DFT results

[DD-r2SCAN + one-dimensional multiphonon theory with HSE06 coupling] antiferrodistortive TiSrO₃, Cd at the Ti position, net spin moment: 1 μB for charge +1, 0 μB for charge 0, metastable defect configuration for charge 0 (remark: depends on the cell's size; may include a distortion of the host itself; other routes probably dominate; such values missed their lab check badly, and real capture can be far faster): direct non-radiative multiphonon capture cross-section for electrons at 300 K, defect initially in charge state +1 = 6.3e-20 cm²
[HSE06 + one-dimensional multiphonon theory] Si, interstitial O atom paired with an interstitial F atom, net spin moment: 1 μB for charge 0, 0 μB for charge -1, metastable defect configuration for charge 0 (remark: one charge is never the lowest (negative U); from an extrapolated curve; near or past the s-wave limit, so it only shows fast capture; such values missed their lab check badly, and real capture can be far faster): direct non-radiative multiphonon capture cross-section for holes at 300 K, defect initially in charge state -1 = 7.3e-13 cm², direct non-radiative multiphonon capture cross-section for holes at 150 K, defect initially in charge state -1 = 1.7e-12 cm², direct non-radiative multiphonon capture cross-section for holes at 450 K, defect initially in charge state -1 = 4.2e-13 cm², nonradiative hole capture coefficient at 300 K, direct multiphonon emission, for a centre initially in charge state -1 = 1.1e-05 cm³/s, E_a of the hole-capture cross-section σ_p(T) around 300 K (initial charge state q = -1) = -0.04 eV
[DD-r2SCAN + one-dimensional multiphonon theory with HSE06 coupling] monoclinic HfO2 [P21/c], Ba on Hf's site next to interstitial H, net spin 1 μB at charge -2 and 0 μB at charge -3 (remark: one charge is never the lowest (negative U); the host also self-traps holes; from an extrapolated curve; other routes probably dominate; such values missed their lab check badly, and real capture can be far faster): direct non-radiative multiphonon capture cross-section for holes at 300 K, defect initially in charge state -3 = 1.8e-18 cm²
[r2SCAN + one-dimensional multiphonon theory with HSE06 coupling] ZnO, O vacancy defect paired with Ga at the Zn position, net spin moment: 0 μB for charge +3, 1 μB for charge +2, metastable defect configuration for charge +3 (remark: one charge is never the lowest (negative U); the pair isn't bound at some charges; from an extrapolated curve; near or past the s-wave limit, so it only shows fast capture; such values missed their lab check badly, and real capture can be far faster): direct non-radiative multiphonon capture cross-section for electrons at 300 K, defect initially in charge state +3 = 1.7e-11 cm²
[DD-r2SCAN + one-dimensional multiphonon theory with HSE06 coupling] rutile SnO2 [P42/mnm], P on O's site, net spin 1 μB at charge +4 and 0 μB at charge +3 (remark: it has rearranged away from the named sites; one charge is never the lowest (negative U); the same atoms are lower as another defect; an unsure charge correction; from an extrapolated curve; near or past the s-wave limit, so it only shows fast capture; such values missed their lab check badly, and real capture can be far faster): direct non-radiative multiphonon capture cross-section for electrons at 300 K, defect initially in charge state +4 = 1.6e-12 cm²
[HISS + one-dimensional multiphonon theory with HSE06 coupling] GaAs, interstitial H atom paired with S at the As position, net spin moment: 0 μB for charge +2, 1 μB for charge +1, metastable defect configuration for charge +1 (remark: one charge is never the lowest (negative U); the pair isn't bound at some charges; such values missed their lab check badly, and real capture can be far faster): direct non-radiative multiphonon capture cross-section for holes at 300 K, defect initially in charge state +1 = 2.1e-19 cm²
[HSE06 + one-dimensional multiphonon theory] argutite (GeO₂), Ir at the Ge position, total magnetic moment 2 μB for q = +1 and 1 μB for q = 0 (remark: other routes probably dominate; depends on where the coupling is taken; such values missed their lab check badly, and real capture can be far faster): direct non-radiative multiphonon capture cross-section for holes at 300 K, defect initially in charge state 0 = 8.9e-21 cm², direct non-radiative multiphonon capture cross-section for holes at 150 K, defect initially in charge state 0 = 1e-20 cm², direct non-radiative multiphonon capture cross-section for holes at 450 K, defect initially in charge state 0 = 1e-20 cm², nonradiative hole capture coefficient at 300 K, direct multiphonon emission, for a centre initially in charge state 0 = 9.2e-14 cm³/s, E_a of the hole-capture cross-section σ_p(T) around 300 K (initial charge state q = 0) = 0.00 eV
[r2SCAN + one-dimensional multiphonon theory with HSE06 coupling] m-ZrO₂, Sb at the Zr position, total magnetic moment 1 μB for q = 0 and 0 μB for q = -1 (remark: one charge is never the lowest (negative U); such values missed their lab check badly, and real capture can be far faster): direct non-radiative multiphonon capture cross-section for electrons at 300 K, defect initially in charge state 0 = 5.7e-17 cm²
[HSE06 + one-dimensional multiphonon theory] rutile TiO2 [P42/mnm], Re on Ti's site, net spin 2 μB at charge +1 and 3 μB at charge 0, in a metastable form at charge +1 (remark: the carrier changes its orbital on the way; depends on the cell's size; the host also self-traps holes; from an extrapolated curve; such values missed their lab check badly, and real capture can be far faster): direct non-radiative multiphonon capture cross-section for holes at 300 K, defect initially in charge state 0 = 3.1e-21 cm², direct non-radiative multiphonon capture cross-section for holes at 150 K, defect initially in charge state 0 = 6.5e-22 cm², direct non-radiative multiphonon capture cross-section for holes at 450 K, defect initially in charge state 0 = 1.8e-20 cm², nonradiative hole capture coefficient at 300 K, direct multiphonon emission, for a centre initially in charge state 0 = 2.3e-14 cm³/s, E_a of the hole-capture cross-section σ_p(T) around 300 K (initial charge state q = 0) = 0.09 eV
[HISS + one-dimensional multiphonon theory with HSE06 coupling] bixbyite In₂O₃, In vacancy defect paired with Ti at the In position, at In sites with 6 O neighbors (average 2.18 Å) and 6 O neighbors (average 2.19 Å), spin moment 2 μB in the +2 charge state and 1 μB in the +1 charge state (remark: the same atoms are lower as another defect; the host also self-traps holes; the repulsion is overstated; such values missed their lab check badly, and real capture can be far faster): direct non-radiative multiphonon capture cross-section for holes at 300 K, defect initially in charge state +1 = 1.7e-20 cm²
[HISS + one-dimensional multiphonon theory with HSE06 coupling] wurtzite GaN [P63mc], Mn on Ga's site next to a vacancy of N, net spin 5 μB at charge 0 and 4 μB at charge -1 (remark: other routes probably dominate; such values missed their lab check badly, and real capture can be far faster): direct non-radiative multiphonon capture cross-section for electrons at 300 K, defect initially in charge state 0 = 2.5e-17 cm²
[HISS + one-dimensional multiphonon theory with HSE06 coupling] 4H-SiC [P6₃mc, No. 186], Mg at the Si position paired with B at the C position, C(k) and Si(k) sites, spin moment 0 μB in the -1 charge state and 1 μB in the -2 charge state, with the -1 state in a metastable geometry (remark: other routes probably dominate; such values missed their lab check badly, and real capture can be far faster): direct non-radiative multiphonon capture cross-section for electrons at 300 K, defect initially in charge state -1 = 6.9e-21 cm²